DFT results

Formula  System  Theory  Remark  Result
CH3CHC adsorbed on Al-terminated γ-TiAl(110)  -  rev-vdW-DF2  -  shortest adsorbate-to-substrate C–Ti bond distance 2.03 Å; shortest adsorbate-to-substrate C–Al bond distance 2.10 Å; d_max(C-C) within the adsorbate 1.52 Å; maximum C–H bond distance in the adsorbate 1.11 Å
5-layer stack of GaSe in AbbA CaaC AbbA CaaC AbbA stacking  sites lettered from the bottom, anions in capitals  HSE06 on r²SCAN+rVV10 geometries  not checked against measurements  conduction band edge at Γ with respect to the vacuum level above the slab -3.630 eV; contribution of layer 1 from the bottom to the conduction band minimum 13 %; contribution of layer 2 from the bottom to the conduction band minimum 23 %; contribution of layer 3 from the bottom to the conduction band minimum 28 %; contribution of layer 4 from the bottom to the conduction band minimum 23 %; contribution of layer 5 from the bottom to the conduction band minimum 13 %
bare α-quartz SiO2(0001), closed by siloxane bridges  reaction H2S → SH* + H* (dissociative adsorption), 1.44 nm² cell  RPBE//r²SCAN+rVV10  not checked against measurements  ΔE_ads of the pre-reaction complex (negative when bound) 0.07 eV
α-Al2O3  V_Al-N_O associate, in its lowest form at each charge  r2SCAN  the supercell may bias an open shell's anisotropy; not checked against measurements  dE_f/dε_∥ ((001) biaxial strain, tension positive, charge state -3, EF = E_VBM) -410 meV/%; rate of change of the formation energy with uniaxial-stress tensile strain along [100], q = -3, Fermi energy at the valence band edge, lowest value over orientations -151 meV/%; strain coefficient of the formation energy (tension positive) for uniaxial loading along [100] with free lateral relaxation, most positive over orientations, charge -3, Fermi level at EV -134 meV/%
a-InGaZnO4 (low density, 5.24 g/cc)  nearest metal to an H on metal at interstitial H (charge -1)  HSE06 on r²SCAN geometries  such values missed their lab check; a learned potential made the glass; some sites aren't minima in HSE06; some sites include a lasting rearrangement of the glass; most sites probably have a lower form  ⁶⁷Zn QCC magnitude (C_Q), avg. of 12 sites where the metal is Zn 21.8 MHz; lowest absolute value of C_Q(⁶⁷Zn) across 12 Zn-occupied sites 9.2 MHz; upper end of the range of ⁶⁷Zn C_Q magnitudes across 12 sites occupied by zinc 38.9 MHz; 1σ spread in the magnitude of C_Q(⁶⁷Zn) across 12 Zn sites 9.2 MHz
loss of one H atom from adsorbed HCOOH to the Mo(110) surface, leaving COOH* and H*, at an oxygen precoverage of 6.2 atoms per nm²  1.12 nm² cell  harmonic transition-state theory on optB88-vdW//rev-vdW-DF2  the same calculation in rev-vdW-DF2 missed its lab check on clean surfaces' barriers; the barrier may be too high, as the path starts above the reactants' lowest state; the layer rearranges into a higher form than its reference, and a lower one may exist; any barrier to entering the layer is left out  decadic logarithm of the reactive sticking coefficient at 300 °C in the absence of blocking by the layer 0.0
AlCl3 adsorbed on fluorinated MgO(111), with 13.1 bridging F per nm²  coverage 1.09 per nm², intact  rev-vdW-DF2//r²SCAN+rVV10  not checked against measurements; counts from the monomer, though the vapour can be largely dimers  adsorption energy E_ads (negative = exothermic) -0.42 eV
gaseous [Mg(iPr)2]2  -  PBE0-D3(BJ)  -  electric dipole moment 1.30 D; HOMO level -5.73 eV; computed frontier orbital energy gap 4.91 eV; zero-point vibrational correction 967.6 kJ/mol; S°(298 K) 675 J/(mol K); strongest IR band position (harmonic) 2973 cm^-1
amorphous HfO2 with 6.7×10¹⁴ OH/cm²  reaction O-H* + Ru(C6H6)(chd) → O-Ru(chd)(C6H6·H)* (Ru(C6H6)(chd) = (benzene)(1,3-cyclohexadiene)ruthenium), 1.19 nm² cell, gas at 10 Pa  transition-state theory on ωB97M-V//r²SCAN+rVV10  r2SCAN+rVV10 missed its lab check on sticking probabilities; a lower path may exist; one patch of a glass that a learned potential made; the product can fall back, so it assumes a further step that takes 1 s; with estimated vibrations  log10(r_net / s⁻¹) per site at 150 °C, competing reactions neglected -17.6; log10(r_net / s⁻¹) per site at 250 °C, competing reactions neglected -14.1; log10(r_net / s⁻¹) per site at 350 °C, competing reactions neglected -14.2; log10(r_net / s⁻¹) per site at 450 °C, competing reactions neglected -14.3
uncovered TiN(100) vs. amorphous Si3N4 functionalized with NH2 at 4.3/nm² and NH at 4.3/nm²  initial uptake of tricarbonyl(trimethylenemethane)ruthenium after the inhibitor butyltrihydroxysilane (100 Pa; a full layer wherever it stays), precursor at 10 Pa  transition-state theory on r²SCAN+rVV10 (no better than guessing on published processes)  this method missed its lab check on sticking probabilities; first steps on ideal surfaces, not a film's selectivity; one patch of a glass that a learned potential made; the slab has a lower form; this approach missed its lab check on selectivity; uptake on Si3N4 is rough; uptake on TiN(100) may be too low  log₁₀ of the uptake selectivity ratio, TiN(100) over Si3N4, at 150 °C -75.4; log₁₀ of the uptake selectivity ratio, TiN(100) over Si3N4, at 250 °C -61.4; log₁₀ of the uptake selectivity ratio, TiN(100) over Si3N4, at 350 °C -51.9
S-substituted monoclinic ZrO2(-111) (1.5 O/nm² replaced, initially bare surface)  1.33 nm² cell  HSE06//r²SCAN+rVV10  -  vacuum level offset between the modified and unmodified surfaces (modified minus unmodified), referenced to the bulk-like region of the slab 0.52 eV
Sn on Ga's site with added H near the interface of amorphous Al2O3 on amorphous InGa3Zn2O8  0.7 Å into the amorphous InGa3Zn2O8 from interface 1  TASK  one site in one model; an unsure charge correction; the same calculation in HSE06 missed its lab check  thermodynamic transition level ε(+2/0) relative to the valence band maximum of amorphous InGa3Zn2O8 1.68 eV
C dangling bond (three Si back bonds) near the interface of SiO2 with the polar faces of 4H-SiC  0.8 Å into the 4H-SiC from interface 2, the C face, (000-1), of 4H-SiC against SiO2, total charge +1, reaction: C-H → bare C + H in a nearby bond  r2SCAN  one path at one site in one model; the same calculation in HSE06 missed its lab check  energy of the transition state relative to the neutral passivated site alone and a hole at the valence edge of 4H-SiC 3.42 eV; energy of the final state relative to the neutral passivated site alone and a hole at the valence edge of 4H-SiC 2.65 eV
EtOH adsorbed on β-Si3N4(0001) with 6.0 F and 6.0 NH per nm²  coverage 0.67 per nm², intact  CCSD(T)-corrected RPA+rSE//r²SCAN+rVV10  not checked against measurements  adsorption energy E_ads (negative = exothermic) -0.51 eV
the reaction Ta(NH)I4* → Ta(NH)I3* + I* on N-terminated ε-TaN(10-11)  -  r²SCAN+rVV10//rev-vdW-DF2  the same calculation in rev-vdW-DF2 missed its lab check; a reactant or product has no intact minimum  activation energy from the adsorbed reactant 0.05 eV
wurtzite GaN with Mg on 8.33% of the cation sites and Zr on 8.33% of the cation sites  stress-free, one quasi-random Ga40Mg4Zr4N48 cell, uniform polarization reversal through the layered hexagonal structure  PBEsol  not checked against measurements  energy barrier to polarisation reversal, ΔEb 319.8 meV per formula unit; reaction energy of polarization switching, E_final − E_initial, without dopant rearrangement 3.0 meV per formula unit; c-axis spontaneous polarization, half the polarization change on switching 125.7 μC cm⁻²